Calculated properties

BaMo2O14P3 in #9 was studied in r2SCAN+U (remark: the magnetic order is undecided), where its magnetic moment equals 0.05 μB/atom.
Ba2Si in #62 was studied in r2SCAN, where its magnetic moment equals 0.00 μB/atom.
ordered Mg0.75Cd0.25S in #166 was studied in HSEsol, where its magnetic moment equals 0.00 μB/atom.
Within r2SCAN, Y2SbSe in Pmmn is found to have a magnetic moment of 0.00 μB/atom.
Within r2SCAN+D4, beta-V2O5 in P21/m is found to have a magnetic moment of 0.00 μB/atom.
Within rev-vdW-DF2, As2Cu4K in #166 is found to have a magnetic moment of 0.00 μB/atom.
Within r2SCAN+rVV10, Ba3BiO in #221 is found to have a magnetic moment of 0.00 μB/atom.
Ba4H10Li3 in #139 was studied in r2SCAN+rVV10 (remark: the magnetic order is undecided), where its magnetic moment equals 0.06 μB/atom.
Ca2Ni2Rh in #71 was studied in r2SCAN, where its magnetic moment equals 0.00 μB/atom.
Within r2SCAN, Fe9Hf2Th in #166 is found to have a magnetic moment of 1.53 μB/atom.
Within r2SCAN, Ga6Li5 in #65 is found to have a magnetic moment of 0.00 μB/atom.
Within r2SCAN+U, BaCoF6 in R-3m is found to have a magnetic moment of 0.00 μB/atom.
Within r2SCAN, BaCu3Se3 in #223 is found to have a magnetic moment of 0.00 μB/atom.
Within r2SCAN, Sb3Se6Si in #146 is found to have a magnetic moment of 0.00 μB/atom.
Bi2OS2 in #129 was studied in r2SCAN+rVV10, where its magnetic moment equals 0.00 μB/atom.
Within r2SCAN, ordered K0.5Li1.5Te in #12 is found to have a magnetic moment of 0.00 μB/atom.
Within r2SCAN, ordered HfGe0.5Si0.5 in #38 is found to have a magnetic moment of 0.00 μB/atom.
Fe5Ga3 in Cmmm was studied in r2SCAN, where its magnetic moment equals 1.63 μB/atom.
CdMgO4Zn2 in #121 was studied in r2SCAN, where its magnetic moment equals 0.00 μB/atom.
Within r2SCAN, O4VZn2 in #91 (remark: the magnetic order is undecided) is found to have a magnetic moment of 0.14 μB/atom.
scheelite-type MoO4Pb was studied in r2SCANh, where its magnetic moment equals 0.00 μB/atom.
Within r2SCAN, OTi2Zr in #65 is found to have a magnetic moment of 0.00 μB/atom.
Within r2SCAN, HgPo in #225 is found to have a magnetic moment of 0.00 μB/atom.
ilmenite-type O3TiZn in #148 was studied in HSE06, where its magnetic moment equals 0.00 μB/atom.